DFT results

When substitutional Be on the Hf site in monoclinic hafnium dioxide [P21/c] (net spin 0 μB at charge 0 and 1 μB at charge -1, in a metastable form at charge -1) is calculated with DD-r2SCAN (remark: it has rearranged away from the named sites; the same atoms are lower as another defect; one charge is never the lowest (negative U); from an extrapolated curve; such values missed their lab check), the relaxation energy in charge state 0, from the equilibrium geometry of charge state -1 is 3.18 eV.